First-principles data

With DFT-PBEsol, we obtain for the band of the O-H stretch of hydrogen-bonded OH bonded to Hf and Si (one mode per cell) at the reacting site after the step O-H* + HfCl4 → O-HfCl3* + HCl on OH-terminated amorphous SiO₂ (4.1 OH nm⁻²) (in-plane cell area of 1.5 nm²) (remark: not checked against measurements; one small patch, and a learned potential made the glass; the product may have lower forms; rough, from few k-points) an in-plane IR intensity per cell (x + y) of 1500 km/mol.
Calculations on the band of the bend of SiH bonded to three Si (2 modes per cell) at the reacting site after the step NH3(g) → NH2* + H* (at the two atoms of one dimer (bare Si and bare Si)) on clean (2 × 1) Si(001) surface (in-plane cell area of 2.4 nm²) with r2SCAN+rVV10 (remark: not checked against measurements; this method's intensities are noisy on Si and Ge, and weak ones by twofold or more; the product may have lower forms) yield an infrared intensity per cell for polarization perpendicular to the surface of 0.8 km/mol.
Calculations on the band of the symmetric N-H stretch of weakly hydrogen-bonded NH2 bonded to Si (one mode per cell) on amorphous Si₃N₄ surface carrying 4.3 × 10¹⁴ NH₂/cm² and 4.3 × 10¹⁴ NH/cm² (in-plane cell area of 1.2 nm²) with DFT-PBEsol (remark: not checked against measurements; one small patch, and a learned potential made the glass; rough, from few k-points) yield an in-plane IR intensity per cell (x + y) of 95 km/mol.
With r2SCAN+rVV10, we obtain for the band of the bend of GeH bonded to three Ge (2 modes per cell) at the reacting site before the step Ge-H* + SiMe3(NMe2) → Ge-SiMe3* + HNMe2 on Ge(100)-(2×1), with one H on each dimer atom (1.3 nm² cell) (remark: not checked against measurements; this method's intensities are noisy on Si and Ge, and weak ones by twofold or more) an infrared intensity per cell for polarization perpendicular to the surface of 0.1 km/mol.
With DFT-PBEsol, we obtain for the band of the bend of OH bonded to two Al (the higher in wavenumber of 2 such; 21 modes per cell) on hydroxylated α-Al2O3(0001), with 15.3 bridging OH per nm² (1.4 nm² cell) (remark: not checked against measurements) an infrared intensity per cell for polarization perpendicular to the surface of 210 km/mol.
With DFT-PBEsol, we obtain for the band of the Hf-O stretch of OH bonded to Hf (mixed with the torsion of OH bonded to Hf; one mode per cell) at the reacting site before the step O-H* + SiMe3(NMe2) → O-SiMe3* + HNMe2 on hydroxylated monoclinic HfO2(-111), with 2.3 terminal OH and 2.3 bridging OH per nm² (1.3 nm² cell) (remark: not checked against measurements; rough, from few k-points) an in-plane IR intensity per cell (x + y) of 26 km/mol.
With rev-vdW-DF2, we obtain for the band of the rock of CH3 bonded to N (the 3rd highest in wavenumber of 3 such; 6 modes per cell) at the reacting site after the step Si-H* + Hf(NMe2)4 → Si-Hf(NMe2)3* + HNMe2 on Si0.5Ge0.5(100)-(2×1), with one H on each dimer atom (1.2 nm² cell) (remark: not checked against measurements; one random arrangement of the alloy; the product may have lower forms) an infrared intensity per cell for polarization perpendicular to the surface of 1.8 km/mol.
With r2SCAN+rVV10, we obtain for the band of the O-H stretch of OH bonded to Ga and In (2 modes per cell) on OH-terminated amorphous InGaZnO₄ (6.9 OH nm⁻²) (in-plane cell area of 1.2 nm²) (remark: not checked against measurements; one small patch, and a learned potential made the glass) an infrared intensity per cell for polarization perpendicular to the surface of 41 km/mol.
With rev-vdW-DF2, we obtain for the band of the Ga-N stretch of NH3 bonded to Ga (3 modes per cell) on NH₂/NH₃-terminated GaN(0001) (3:1 ratio, all surface Ga atoms capped) (in-plane cell area of 1.0 nm²) (remark: not checked against measurements; the slab has an unscreened polarization field) an infrared intensity per cell for polarization perpendicular to the surface of 0.7 km/mol.
Calculations on the band of the torsion of CH3 bonded to Si (2 modes per cell) at the reacting site after the step O-H* + SiMe3(NMe2) → O-SiMe3* + HNMe2 on 4H-SiC(0001):OH (1 OH per top Si) (in-plane cell area of 1.0 nm²) with r2SCAN+rVV10 (remark: not checked against measurements; an idealized termination; the product may have lower forms; less sure, as it couples to atoms that were held) yield an infrared intensity per cell for polarization perpendicular to the surface of 0.6 km/mol.
With DFT-PBEsol, we obtain for the band of the Ru-C stretch of CH bonded to two C and Ru (mixed with the skeletal bend at CH bonded to two C and Ru; the higher in wavenumber of 2 such; one mode per cell) at the reacting site after the step aniline → NHPh* + H* (aniline dissociates at a bond to H) on clean (0001) surface of ruthenium (in-plane cell area of 1.0 nm²) (remark: not checked against measurements; the product may have lower forms) an infrared intensity per cell for polarization perpendicular to the surface of 0.0 km/mol.
Calculations on the band of the skeletal bend at CH bonded to two C (mixed with the skeletal bend at C bonded to two C and N; the 3rd highest in wavenumber of 5 such; one mode per cell) at the reacting site after the step aniline → NHPh* + H* (aniline dissociates at a bond to H) on clean (111) surface of copper (in-plane cell area of 0.9 nm²) with rev-vdW-DF2 (remark: not checked against measurements; the product may have lower forms) yield an infrared intensity per cell for polarization perpendicular to the surface of 8.5 km/mol.